Calculated properties

r2SCAN run on SrPtAuIn2 intermetallic (P4/nmm) finished: Sr 4d projected DOS at the Fermi level (states/eV per Sr atom) = 0.53, Pt 5d projected DOS at the Fermi level (states/eV per Pt atom) = 0.22, Au 5d projected DOS at the Fermi level (states/eV per Au atom) = 0.080, In 5s projected DOS at the Fermi level (states/eV per In atom) = 0.059, In 5p projected DOS at the Fermi level (states/eV per In atom) = 0.57
r2SCAN run on zirconium tantalum carbide (Zr5TaC6) (C2/m) finished: elastic tensor component C44 = 196 GPa, elastic tensor component C55 = 194 GPa, elastic tensor component C66 = 188 GPa, elastic tensor component C15 = -9.6 GPa, elastic tensor component C25 = 10.0 GPa, elastic tensor component C35 = -0.2 GPa
r2SCAN run on GaSr2SbO6 (Fm-3m) finished: average Bader volume per Sr atom = 15.7 Å³, average Bader volume per Ga atom = 6.6 Å³, average Bader volume per Sb atom = 8.3 Å³, average Bader volume per O atom = 12.6 Å³
r2SCAN+U run on lutetium plutonium oxide (LuPuO4) (P4/mmm) finished: Pu 5f orbital occupancy per atom = 4.6, occupied Pu 5f band centre relative to the VBM = -2.02 eV, O 2p orbital occupancy per atom = 4.7, occupied O 2p band centre relative to the VBM = -2.83 eV
r2SCAN run on Ba3GaAlSn2 intermetallic (Imm2) finished: elastic tensor component C44 = 18.1 GPa, elastic tensor component C55 = 16.3 GPa, elastic tensor component C66 = 30.4 GPa
r2SCAN+rVV10 run on LiUBr6 (C2/c) finished: electron effective mass along the a axis = 17 mₑ, effective electron mass in the b direction = 18 mₑ
r2SCAN+rVV10 run on rubidium thallium plutonium selenide (RbTlPuSe3) (P2_1/m) finished: average QTAIM charge of Rb = 0.80 e, average QTAIM charge of Tl = 0.51 e, average QTAIM charge of Pu = 1.81 e, average QTAIM charge of Se = -1.04 e
r2SCAN run on nickel monophosphide (Pbca) finished: R at λ = 450 nm = 49 %, R at λ = 550 nm = 51 %, R at λ = 633 nm = 54 %, R at λ = 650 nm = 54 %